First-principles data

Formula, Symmetry, Case, Functional, Remark, Result
alpha-Ga2O3, -, "copper in an interstitial position (Cu_i), net charge +1 per defect, number density 1 x 10^20/cm^3, scattering by free charge carriers excluded", r2SCAN + T-matrix and Boltzmann transport, "this method missed its lab check on dopants that give free carriers; the defect's scattering is probably a little low; rough, as an atom is too loosely held to be harmonic", lattice thermal conductivity at 300 K (perpendicular to c) 13.2 W/(m K); lattice thermal conductivity at 300 K (along c) 14.0 W/(m K)
zinc-blende InP, F-43m, "interstitial Au, charge +1, no free-carrier scattering", r2SCAN + T-matrix and Boltzmann transport, this method missed its lab check on dopants that give free carriers; the defect's scattering is probably a little low, lattice thermal conductivity at 300 K (1e17 defects/cm³) 63.3 W/(m K); lattice thermal conductivity at 300 K (1e18 defects/cm³) 57.2 W/(m K); lattice thermal conductivity at 300 K (1e19 defects/cm³) 36.9 W/(m K); lattice thermal conductivity at 300 K (1e20 defects/cm³) 15.5 W/(m K)
4H-SiC, -, "cadmium-for-silicon substitution (CdSi), polytype 4H, Si h-site, defect charge +1, spin 2S = 3, no carrier-phonon scattering, orientational average", HSE06 (partly with r2SCAN force constants) + T-matrix and Boltzmann transport, "the same calculation in r2SCAN missed its lab check on dopants that give free carriers; the defect's scattering is probably a little low; leaves out scattering by the defect's spin or reorientation; from a small supercell, whose images affect the defect strongly", lattice thermal conductivity at 300 K (1e17 defects/cm³) 465 W/(m K); lattice thermal conductivity at 300 K (1e18 defects/cm³) 433 W/(m K); lattice thermal conductivity at 300 K (1e19 defects/cm³) 335 W/(m K); lattice thermal conductivity at 300 K (1e20 defects/cm³) 161 W/(m K)
ZnInGaO4, R3m, "arsenic-for-indium substitution (AsIn), ordered model, charge q = 0, n_def = 1×10²⁰ cm⁻³", HSE06 (partly with r2SCAN force constants) + T-matrix and Boltzmann transport, "the same calculation in r2SCAN missed its lab check; the real, disordered material conducts heat much less well", lattice thermal conductivity at 300 K (along c) 15.8 W/(m K)
bixbyite In2O3, Ia-3, "cadmium-for-indium substitution (CdIn), indium site of C2 point symmetry, charge q = -1, scattering from mobile carriers omitted, [defect] = 1 × 10²⁶ m⁻³", HSE06 (partly with r2SCAN force constants) + T-matrix and Boltzmann transport, the same calculation in r2SCAN missed its lab check on dopants that give free carriers; the defect's scattering is probably a little low, lattice thermal conductivity at 300 K (with only the defect's force-constant change) 12.3 W/(m K)
rutile SnO2, P4_2/mnm, "sulfur-for-oxygen substitution (SO), defect charge q = 0, n_def = 1 × 10^20 cm^-3, orientation-averaged", PBEsol (partly with r2SCAN force constants) + T-matrix and Boltzmann transport, the same calculation in r2SCAN missed its lab check, lattice thermal conductivity at 300 K (with only the defect's mass change) 37.6 W/(m K); lattice thermal conductivity at 300 K (with only the defect's force-constant change) 30.1 W/(m K)
wurtzite InN, -, "carbon-for-indium substitution (CIn), 1E20 defects/cm3 of charge +1, C relaxes away from the ideal site, phonon scattering by carriers not included", r2SCAN + T-matrix and Boltzmann transport, this method missed its lab check on dopants that give free carriers; the defect's scattering is probably a little low, lattice thermal conductivity at 300 K (perpendicular to c) 23.5 W/(m K); lattice thermal conductivity at 300 K (along c) 29.5 W/(m K)
wurtzite GaN, -, "phosphorus in an interstitial position (P_i), charge q = 0, spin moment 1 μ_B, n_def = 1×10²⁰ cm⁻³, orientationally averaged", HSE06 (partly with r2SCAN force constants) + T-matrix and Boltzmann transport, "the same calculation in r2SCAN missed its lab check; leaves out scattering by the defect's spin or reorientation; from a small supercell, whose images affect the defect strongly", lattice thermal conductivity at 300 K (free paths limited by boundaries to 20 nm) 14.8 W/(m K); lattice thermal conductivity at 300 K (free paths limited by boundaries to 100 nm) 29.9 W/(m K); lattice thermal conductivity at 300 K (free paths limited by boundaries to 1000 nm) 54.4 W/(m K)
cubic ZnSe, -, "germanium-for-zinc substitution (GeZn), net charge +2 per defect, number density 1 x 10^20/cm^3, scattering by free charge carriers excluded", HSE06 (partly with r2SCAN force constants) + T-matrix and Boltzmann transport, the same calculation in r2SCAN missed its lab check on dopants that give free carriers; the defect's scattering is probably a little low; the change in the bonds probably reaches beyond the atoms calculated, lattice thermal conductivity at 300 K (free paths limited by boundaries to 20 nm) 3.34 W/(m K); lattice thermal conductivity at 300 K (free paths limited by boundaries to 100 nm) 6.30 W/(m K); lattice thermal conductivity at 300 K (free paths limited by boundaries to 1000 nm) 10.5 W/(m K)
zinc-blende AlP, F-43m, "Sn on P's site, charge +1, 2 unpaired electrons, no free-carrier scattering", r2SCAN + T-matrix and Boltzmann transport, "this method missed its lab check on dopants that give free carriers; the defect's scattering is probably a little low; leaves out scattering by the defect's spin or reorientation; rough, as its electronic state depends on the k-points", lattice thermal conductivity at 300 K (1e17 defects/cm³) 104 W/(m K); lattice thermal conductivity at 300 K (1e18 defects/cm³) 95.3 W/(m K); lattice thermal conductivity at 300 K (1e19 defects/cm³) 68.2 W/(m K); lattice thermal conductivity at 300 K (1e20 defects/cm³) 28.4 W/(m K); lattice thermal conductivity at 300 K (1e21 defects/cm³) 7.76 W/(m K)